Calculated properties

PbFe7(SO4)8(OH)7·H2O (P1, no. 1) by r2SCAN+U+rVV10 → net magnetic moment 0.00 μB per atom
Rh2SnTe (P21/m) by r2SCAN+rVV10 → formation energy -0.45 eV per atom
strontium scandium oxide (SrSc3O5) (Cmcm, no. 63) by r2SCAN → bulk modulus 159 GPa
Mg11YCa2Sr3LiN12 (Cm, no. 8) by r2SCAN → formation energy -0.95 eV per atom
lanthanum arsenate (I41/amd, no. 141) by r2SCAN → net magnetic moment 0.00 μB per atom
Sc3Al (P63/mmc) by PBEsol (remark: the magnetic order is undecided) → net magnetic moment 0.07 μB per atom
manganese uranium nitride (MnU2N3) (Immm, no. 71) by r2SCAN → formation energy -1.39 eV per atom
La2MgSi2 (P4/mbm), compare: mixture by RPBE against the same mixture relaxed again → energy in RPBE above the mixture of its competing phases -51 meV per atom
bismuth magnesium sulfide (Bi2MgS4) (C2/m, no. 12), Sn_Bi by the study of a defect (r2SCAN+rVV10, against HSE06's band edges, with one trapped carrier's self-interaction removed) → defect's formation energy in mid-gap, under the growth that favours it 0.30 eV
Ca3Hf5C5O3 (P4/nmm) by r2SCAN → density 9.00 g/cm³, energy above competing phases 39 meV/atom, cohesive energy 7.14 eV/atom, states at Fermi level 0.07 per eV per atom
lithium holmium telluride (LiHoTe2) (R-3m, no. 166) by r2SCAN → bulk modulus 35 GPa
lutetium oxycarbonate (C2/c, no. 15) by r2SCAN → formation energy -3.04 eV per atom
RbCs6SiAs7S15 (P1, no. 1) by r2SCAN+rVV10 → volume 31.5 Å³ per atom
Ta8InB2Te8 (Cm, no. 8) by r2SCAN → net magnetic moment 0.00 μB per atom
tantalum tungsten germanide (Ta4WGe3) (I4/mcm, no. 140), (211) surface plane by r2SCAN → surface energy 2.08 J/m²
strontium calcium titanium oxide (Sr2CaTi3O9) (P4/mmm, no. 123) by r2SCAN → volume 11.8 Å³ per atom